Calculated properties

Task: estimate the r2SCAN+rVV10 result for an individual Ir atom on the (110) surface of Cu (remark: this method missed its lab check on metal adatoms; one such structure, met by chance).
Answer: adsorption energy vs. the gas-phase atom in the incorporated or restructured geometry -6.230 eV